First-principles data

| compound | space group | case | functional | remark | isotropic ²⁷Al HFCC [MHz] | ²⁷Al dipolar hyperfine coupling b (A<sub>∥</sub> = a<sub>iso</sub> + 2b) [MHz] |
|---|---|---|---|---|---|---|
| wurtzite AlN | P6<sub>3</sub>mc, no. 186 | substitutional arsenic impurity at the nitrogen site (As<sub>N</sub>), charge +1, spin 1/2, about C3v symmetry, nucleus: Al with 3 N at 1.85 to 1.88 Å and 1 As at 2.27 Å, 2.27 Å from the atom with the most spin, mean of 3 alike | r2SCAN on HSE06 geometries | the isotropic part lacks core polarization | -10.9 | 1.56 |
| α-Al2O3 | R-3c | Cl on O's site next to a vacancy of Al, charge -1, spin 1/2, about C1 symmetry, nucleus: Al with 6 O at 1.85 to 1.97 Å, 4.0 Å from the atom with the most spin | HSE06 hybrid DFT | the isotropic part lacks core polarization | 4.15 | 1.58 |